Relaxed structures from a DFT study of perovskite BaZrO3 with 1 Zn for Zr and 2 Nb for Zr in 8 formula units; lowest arrangement found, stress-free

They can include metastable forms, forms that only their symmetry keeps from distorting, and reference structures, such as a clean host or a free molecule. Many lattices were held, and may come from another functional. Learned potentials proposed many of the starting structures, and made any amorphous part.

A crystal, started in the perovskite structure (Ba8Nb2ZnZr5O24), relaxed in PBEsol with the lattice free:
{"group": "P4/m", "cell": {"a": 8.293, "c": 8.265}, "sites": [["Ba", "8l", 0.2418, 0.7571, 0.2438], ["Nb", "2e", 0, 0.5, 0], ["O", "2g", 0, 0, 0.2493], ["O", "2h", 0.5, 0.5, 0.2476], ["O", "4i", 0, 0.5, 0.2433], ["O", "4j", 0.0059, 0.7351, 0], ["O", "4j", 0.2444, 0.4937, 0], ["O", "4k", 0.0244, 0.2514, 0.5], ["O", "4k", 0.2487, 0.5264, 0.5], ["Zn", "1a", 0, 0, 0], ["Zr", "1b", 0, 0, 0.5], ["Zr", "1c", 0.5, 0.5, 0], ["Zr", "1d", 0.5, 0.5, 0.5], ["Zr", "2f", 0, 0.5, 0.5]]}

A crystal, started in the perovskite structure (Ba8Nb2ZnZr5O24), relaxed in r2SCAN+rVV10 with the lattice free:
{"group": "P4/m", "cell": {"a": 8.334, "c": 8.275}, "sites": [["Ba", "8l", 0.2425, 0.7574, 0.2448], ["Nb", "2e", 0, 0.5, 0], ["O", "2g", 0, 0, 0.2485], ["O", "2h", 0.5, 0.5, 0.2473], ["O", "4i", 0, 0.5, 0.243], ["O", "4j", 0.0005, 0.7344, 0], ["O", "4j", 0.2442, 0.4995, 0], ["O", "4k", 0.0023, 0.2513, 0.5], ["O", "4k", 0.2487, 0.5025, 0.5], ["Zn", "1a", 0, 0, 0], ["Zr", "1b", 0, 0, 0.5], ["Zr", "1c", 0.5, 0.5, 0], ["Zr", "1d", 0.5, 0.5, 0.5], ["Zr", "2f", 0, 0.5, 0.5]]}

A crystal, started in the perovskite structure (Ba8Nb2ZnZr5O24), relaxed in LDA with the lattice free:
{"group": "P4/m", "cell": {"a": 8.22, "c": 8.209}, "sites": [["Ba", "8l", 0.2416, 0.7572, 0.2433], ["Nb", "2e", 0, 0.5, 0], ["O", "2g", 0, 0, 0.2488], ["O", "2h", 0.5, 0.5, 0.2477], ["O", "4i", 0, 0.5, 0.2434], ["O", "4j", 0.0067, 0.7363, 0], ["O", "4j", 0.2443, 0.4926, 0], ["O", "4k", 0.0294, 0.2513, 0.5], ["O", "4k", 0.2488, 0.5319, 0.5], ["Zn", "1a", 0, 0, 0], ["Zr", "1b", 0, 0, 0.5], ["Zr", "1c", 0.5, 0.5, 0], ["Zr", "1d", 0.5, 0.5, 0.5], ["Zr", "2f", 0, 0.5, 0.5]]}
